First-principles data

* wurtzite aluminium nitride (space group P63mc), Al-site P, charge +2: DFT-HSE06 on-site force constant of P along the softest direction 40.2 eV/Å², middle eigenvalue of the on-site force-constant matrix of P 41.7 eV/Å², on-site force constant of P along the stiffest direction 41.7 eV/Å²
* zinc-blende gallium(III) arsenide, Ga-site P, neutral: DFT-PBEsol (remark: from a small supercell, whose images affect the defect strongly; the force constants are rough) onsite force constant Φ_ii of the phosphorus atom along any direction 7.4 eV/Å²